Calculated properties

When a 2D sheet of BiSbSe8Ta2 is calculated with RPBE (remark: doubtful: it includes the strain energy of another functional's geometry), the ΔE_mix vs. isostructural 2D SbTaSe4 and 2D BiTaSe4 is 0.515 meV atom⁻¹.